Q: What does r²SCAN with spin-orbit coupling give for CuIn3P2Te2 [P-4m2]?
A: The r2SCAN spin splitting at the valence band maximum is 0.000 meV, the linear spin-splitting coefficient at the valence band maximum (r2SCAN) is 0.20 eV Å, the Rashba contribution to the spin texture at the valence band edge (r2SCAN) is 0.00 %, the spin splitting at the bottom of the conduction band with the r2SCAN meta-GGA is 0.000 meV and the r²SCAN linear spin-splitting constant α_CBM is 0.05 eV Å.